Computed values

crystal; space group; system; lab value; theory; remark; result
K2Ba2BiSb; P-4m2; -1.5% biaxial strain in the (100) plane; -; r²SCAN; without LO-TO splitting; highest optical phonon frequency at Γ 131 1/cm
tetragonal rutile tin dioxide; -; biaxially strained by -3.6% in the (100) plane; unstrained SnO2 (tetragonal, P42/mnm): band gap 3.6 eV; r2SCAN+SOC; -; calculated direct band gap 2.302 eV
Ca3Hf2ZrN6; C2/m; -; -; r²SCAN; -; "hole conductivity effective mass (directional harmonic mean) 0.403 mₑ; highest Γ-point phonon frequency of the simulation cell 626.9 1/cm; enthalpy of mixing ΔH_mix from the R3̄m end members CaHfN₂ and CaZrN₂ 0.782 meV atom⁻¹"
orthorhombic ordered Ba₀.₅Sr₀.₅Ni₂; Immm, No. 71; -; -; r2SCAN+rVV10; -; atomic volume 20 Å³/atom